At the r²SCAN-D4//ωB97X-D3(BJ) level, the pre-reaction complex in the gas-phase reaction of HfI4 with SiF(OH)(OSiH3)2 to give Hf(OSiF(OSiH3)2)I3 and HI (singlet; second reactant: a molecular model of a silanol beside a fluoride; surface modeled: silica) (remark: not checked against measurements) shows a H_rel (298 K, separated reactants as zero) of -54.0 kJ mol⁻¹.

At the PW6B95-D3(BJ)//ωB97X-D3(BJ) level, the reactant-side complex (gas-phase ligand exchange, WF6 + SiH3N(CH3)2 → W(N(CH3)2)F5 + SiH3F) (spin multiplicity 1) (remark: not checked against measurements) shows a H_rel (298 K, separated reactants as zero) of -27.1 kJ mol⁻¹.

At the PBE0-D3(BJ)//ωB97X-D3(BJ) level, the gas-phase pre-insertion complex of RhCl(PF3)2 and SiH2 leading to Rh(SiH2Cl)(PF3)2 (spin multiplicity 1) (remark: not checked against measurements) shows a H_rel (298 K, separated reactants as zero) of -235.7 kJ mol⁻¹.

At the ωB97M-V//ωB97X-D3(BJ) level, the reactant complex of the gas-phase reaction NH3 + Si(OH)3(Si(OH)3) → SiH(OH)3 + Si(OH)3(NH2) (singlet; second reactant: a molecular model of an oxygen vacancy, which is an Si-Si bond; surface modeled: silica) (remark: not checked against measurements) shows a H_rel (298 K, separated reactants as zero) of -40.1 kJ mol⁻¹.

At the ωB97M-V//ωB97X-D3(BJ) level, the product complex (PC) for the ligand exchange MoF6(g) + AlH(CH3)2(g) → MoHF5(g) + Al(CH3)2F(g) (spin multiplicity 1) (remark: not checked against measurements) shows a H_rel (298 K, separated reactants as zero) of -224.1 kJ mol⁻¹.

At the ωB97M-V//ωB97X-D3(BJ) level, the reactant complex of the gas-phase oxidative addition Rh(acac)(CO) + HI → RhH(acac)I(CO) (singlet; acac: acetylacetonate) (remark: not checked against measurements) shows a H_rel (298 K, separated reactants as zero) of -88.5 kJ mol⁻¹.

At the PW6B95-D3(BJ)//ωB97X-D3(BJ) level, the reactant-side complex along the gas-phase abstraction path from ScCl3 + CH3 to ScCl2 + CH3Cl (doublet state) (remark: not checked against measurements) shows a H_rel (298 K, separated reactants as zero) of -53.3 kJ mol⁻¹.

At the ωB97M-V//ωB97X-D3(BJ) level, the product complex (PC) for the ligand exchange BCl3(g) + AlH(CH3)2(g) → BHCl2(g) + Al(CH3)2Cl(g) (spin multiplicity 1) (remark: not checked against measurements) shows a H_rel (298 K, separated reactants as zero) of -147.6 kJ mol⁻¹.

According to PBE0-D3(BJ)//ωB97X-D3(BJ), the product complex of the gas-phase abstraction TiI4 + SiCl3 → TiI3 + SiCl3I (doublet) (remark: not checked against measurements) has a H_rel (298 K, separated reactants as zero) of -113.1 kJ mol⁻¹.

According to r²SCAN-D4//ωB97X-D3(BJ), the reactant complex of the gas-phase reaction HfCp2Cl2 + SiH3OH → Hf(OSiH3)Cp2Cl + HCl (singlet; second reactant: a molecular model of a lone silanol, in its smallest model; surface modeled: silica) (remark: not checked against measurements) has a H_rel (298 K, separated reactants as zero) of -27.4 kJ mol⁻¹.

At the r²SCAN-D4//ωB97X-D3(BJ) level, an intermediate of the gas-phase addition MoOCl4 + BCl3 → Mo(BCl2O)Cl5 (singlet, with both the old and the new bonds) (remark: not checked against measurements) shows a H_rel (298 K, separated reactants as zero) of 19.1 kJ mol⁻¹.

According to r²SCAN-D4//ωB97X-D3(BJ), the gas-phase pre-insertion complex of NbF5 and SiF2 leading to Nb(SiF3)F4 (spin multiplicity 1) (remark: not checked against measurements) has a H_rel (298 K, separated reactants as zero) of -53.2 kJ mol⁻¹.